{"compound": "O vacancy with added H and Cl near the interface of SiO2 on Si(001) (model 2)", "system": "z = 0.8 Å into Si, with z = 0 at interface 1", "method": "DFT-r2SCAN", "remark": "one site in one model; this method missed its lab check", "Si-H bond distance, charge state 0 [angstrom]": 1.501, "harmonic Si–H stretching wavenumber in charge state 0 [cm^-1]": 2086, "fundamental Si-H stretch frequency (anharmonic), charge state 0 [cm^-1]": 2006, "harmonic Si-D stretching-mode wavenumber in the 0 charge state [cm^-1]": 1501, "anharmonic ν(Si-D), q = 0 [cm^-1]": 1459}